Computed values

We ran DFT (r2SCAN) on Y-site Nb in M'-yttrium orthotantalate (substitution level 1/4) and found that its substitutional energy is 5.4 eV.
We ran v2-sregTM on Sn substituting for Al in MnIr3Al2 (P4/mmm) (1 in 8) and found that its DOS within ~0.4 eV of EF is 0.359 states/eV per atom, its net magnetic moment of the simulation cell (spin only) is 0.051 μ_B and its largest atomic spin magnetic moment is 3.731 μ_B.
We ran rev-vdW-DF2 on neutral interstitial C in tetragonal Ca2Ni4ZnP3 (P-4m2) (relative to the pure elements, supercell of 30 atoms) (remark: doubtful: it includes the strain energy of another functional's geometry) and found that its ΔEf is 2.3 eV.
We ran HISS on a neutral Ga vacancy in Sc2GaAl2N5 (Imm2) (50-atom cell) (remark: doubtful) and found that its calculated widest band gap in the vicinity of the Fermi level is 1.284 eV.
We ran DFT (r2SCAN) on Fr4RbBr5 (Immm) and found that its calculated bandgap is 4.4 eV.
We ran MS-PBEl on a neutral As vacancy in AsOF (P21) (36-atom cell) and found that its calculated widest band gap in the vicinity of the Fermi level is 2.641 eV and its calculated energy separation between the highest filled and lowest empty states is 0.656 eV.
We ran optB88-vdW on TaNb2WS8 (Imm2) (remark: doubtful: it includes the strain energy of another functional's geometry) and found that its ΔHf is -1.3 eV atom⁻¹.
When monoclinic HfTiGe4(110) (C2/m) (8.9 Å slab) is calculated with DFT-PBEsol, the E_surf is 1.3 J m-2.
When rhombohedral Ti3N (R-3c) is calculated with DFT-PBEsol, the ΔHf is -1.1 eV atom⁻¹.
When tetragonal Rb2TiCl4Br2(100) (I4/mmm) (10.7 Å slab) is calculated with DFT-PBEsol, the electron affinity is 4.8 eV.
When orthorhombic Co5CuAl6(010) (Cmmm) (18.2 Å slab) is calculated with vdW-DF2, the WF is 4.9 eV.
When trigonal CdHgTe2(11-20) (P3m1) (11.5 Å slab) is calculated with DFT (r2SCAN), the E_surf is 0.2 J m-2.
We ran PET-MAD-S 1.6 (machine-learned potential) on orthorhombic Hf3ZrMo2Si4 (Amm2) and found that its Voigt–Reuss–Hill shear modulus is 120.0 GPa, its VRH-averaged elastic modulus E is 287.8 GPa, its highest phonon frequency at q = 0 for the cell used in the calculation is 446.6 cm-1, its mixing enthalpy with respect to P4/mbm Hf2MoSi2 and P4/mbm Zr2MoSi2 is -0.695 meV/atom, its VRH Poisson's ratio is 0.199 and its longitudinal sound speed in the polycrystalline material is 5.864 km/s.
We ran DFT (LDA) on orthorhombic Zn3S2Te (Imm2) (remark: doubtful: it includes the strain energy of another functional's geometry) and found that its ΔHf is -0.7 eV atom⁻¹.
When tetragonal WNi3Zn2(110) (P4/mmm) (11.3 Å slab) is calculated with AM05 (remark: doubtful: it includes the strain energy of another functional's geometry), the E_surf is 2.7 J m-2.
We ran DFT-PBEsol on a thin film exposing the (001) face of NbNi2 (roughly 11 angstroms thick, using the ordered phase's crystallographic axes, outermost niobium atoms replaced by tungsten) and found that its WF is 5.1 eV.
When monoclinic Hg2Mg5CdTe8 (Pm) is calculated with DFT-PBEsol, the ΔHf is -0.6 eV atom⁻¹.
We ran hybrid DFT (HSE06) on a (10-10) film of La3In2Ge (about 9 Å thick (on the ordered crystal's own axes)) and found that its calculated bandgap is 0.0 eV.
When tetragonal MgSc2Zr (P4/mmm) is calculated with OFR2, the DOS within ~0.4 eV of EF is 1.078 states/eV per atom.
We ran hybrid DFT (HSE06) on rhombohedral NbMo6(10-10) (R-3) (3.4 Å slab) and found that its DOS within ~0.2 eV of EF is 0.911 states/eV per atom.
We ran SOGGA on neutral interstitial F in cubic Ba2ZrTiO6 (Fm-3m) (relative to the pure elements, supercell of 30 atoms) (remark: doubtful: it includes the strain energy of another functional's geometry) and found that its ΔEf is 0.3 eV.
When FeRh2Ge (I4/mmm) is calculated with PBEsol+SOC, the calculated bandgap is 0.0 eV.
When Ru-site Rh in cubic ruthenium oxide (Pa-3) (substitution level 1/8) is calculated with DFT-PBEsol, the DOS within ~0.4 eV of EF is 0.486 states/eV per atom.
When hexagonal LiSrP(11-20) (P63/mmc) (10.9 Å slab) is calculated with TASK, the ionization potential (IP) is 3.2 eV.
When the (11-20) surface of MgIn6Sn2 (P-3m1) (5.2 Å film) is calculated with optB88-vdW, the WF is 4.1 eV.
When a neutral vacant Sn site in hexagonal Hf3SnN2 (P63/mmc) (relative to the pure elements, supercell of 36 atoms) is calculated with MACE-MPA-0 (machine-learned potential), the ΔEf is 1.6 eV.
When Lu-site Hf in trigonal LuAuAl (P31m) (substitution level 1/9) is calculated with hybrid DFT (HSE06), the DOS within ~0.4 eV of EF is 0.364 states/eV per atom.
When the (100) surface of MgHfBi (P4/nmm) (10.8 Å film) is calculated with DFT (r2SCAN), the DOS within ~0.2 eV of EF is 0.431 states/eV per atom.
When cubic Nb4Co4SiGe3 (P-43m) is calculated with revTPSS, the effective mass of electrons is 0.25 m_0.
When CaF2 (Fm-3m) is measured, the ionisation energy is 11.96 eV (printed as work function, Fermi energy plus half the gap). When alpha-calcium difluoride(311) (9.8 Å slab) is calculated with SG4, the ionization potential (IP) is 7.3 eV.
We ran DFT-PBEsol on a neutral Se vacancy (next to 3 Ca, 1 Ge and 2 Sn) in Ca2SnGeSe4 (P2/m) (32-atom cell, from the pure elements) and found that its ΔEf is 2.9 eV.
We ran hybrid DFT (HSE06) on Pt-site Pd in cubic RhPt3 (Pm-3m) (16.7% Pd substitution) and found that its DOS within ~0.4 eV of EF is 1.165 states/eV per atom.